DFT results

compound, symmetry, case, theory, sum of Ag atomic spin populations [electrons], sum of O atomic spin populations [electrons], sum of Sn atomic spin populations [electrons], sum of Zn atomic spin populations [electrons]
wurtzite ZnO, P63mc, "Ag on Zn's site next to Sn on Zn's site, charge +2, spin 1/2, about C1 symmetry", PBEsol on HSE06 geometries, 0.31, 0.59, 0.00, 0.10